DFT results

At the PBEsol ΔSCF on r2SCAN+rVV10 geometries level, a surface Ti atom (bonded to 9 Si, and to N of the adsorbate; 2.1 Å below the adsorbate-free surface's top heavy atom) beside reacted NF3 (split into N (on Si and Ti), F (on Si) and 2 × F (on Ti)) on bare C54-TiSi2(001) (coverage 0.64 per nm²) (remark: its lab check passed, but had no case like this; the thin slab distorts; the surface is metastable, as it has a lower form; its calibration, in a metal, may not carry over; other products may be lower) shows a Ti 2p3/2 core-electron binding energy (CEBE) from EF on a scale anchored to one measured line of 453.65 eV.
According to RPBE ΔSCF on r2SCAN+rVV10 geometries, a surface Ti atom (bonded to 5 N, and to Cl of the adsorbate; level with the adsorbate-free surface's top heavy atom) beside reacted SiMe3Cl (split into C3H9Si (on N and Ti) and Cl (on Ti)) on clean TiN(100) (adsorption density 0.86 nm⁻²) (remark: its lab check passed, but had no case like this; its calibration, in a metal, may not carry over; other products may be lower) has a Ti 2p3/2 core-electron binding energy (CEBE) from EF on a scale anchored to one measured line of 455.10 eV.